{"formula": "Sc3Pt2CuIn3", "sg": "P-62m", "xc": "r2SCAN meta-GGA", "ε″ (interband, 3 eV)": 14, "ε″ (interband, 5 eV)": 8.2}
{"formula": "Nb6W", "sg": "R-3", "xc": "r2SCAN meta-GGA", "Fermi-level density of states g(EF) in the presence of SOC [per eV per atom]": 1.19, "cohesive energy with SOC [eV per atom]": 6.53}
{"formula": "SrFeZnGa2", "sg": "P4/mmm", "xc": "r2SCAN meta-GGA", "Sr-4d N(EF) per eV per Sr atom": 0.28, "Fe-3d N(EF) per eV per Fe atom": 0.092, "Zn-3d N(EF) per eV per Zn atom": 0.004, "Ga-4s N(EF) per eV per Ga atom": 0.004, "Ga-4p N(EF) per eV per Ga atom": 0.086}
{"formula": "V12IrGa3", "sg": "Pmmm", "xc": "r2SCAN meta-GGA", "ΔHf [eV per atom]": -0.32}
{"formula": "Ca2CrHfO6", "sg": "P2_1/c", "xc": "r2SCAN+U shifted to the HSE06 gap", "calculated offset of the absorption onset above the band gap [eV]": 0.30, "direct absorption edge (α = 10 μm⁻¹) [eV]": 2.66, "absorption coefficient at 589 nm from direct transitions [per μm]": 0.00, "ideal solar cell efficiency for a 0.5 μm thick absorber with direct absorption only [%]": 9.1}
{"formula": "YZr5Si5O20(PO4)", "sg": "C222", "xc": "r2SCAN meta-GGA", "⟨q_Bader⟩(Y) [e]": 2.31, "⟨q_Bader⟩(Zr) [e]": 2.77, "⟨q_Bader⟩(Si) [e]": 3.32, "⟨q_Bader⟩(P) [e]": 3.89, "⟨q_Bader⟩(O) [e]": -1.53}
{"formula": "Ba2SnTe2S2", "sg": "P2_1/m", "xc": "r2SCAN+rVV10", "G [GPa]": 16.0, "Young's modulus of elasticity [GPa]": 40.9, "Poisson ratio": 0.28, "mass per unit volume [g/cc]": 5.09, "K [GPa]": 30.5, "Ranganathan–Ostoja-Starzewski anisotropy index": 0.83}
{"formula": "SrPt(SO4)2", "sg": "C2/m", "xc": "r2SCAN + spin-orbit coupling", "hole-band spin splitting [meV]": 0.00, "valence-band spin-splitting constant [eV Å]": 0.00, "energy separation of the spin-split conduction bands [meV]": 0.00, "linear spin-splitting coefficient of the conduction band [eV Å]": 0.00}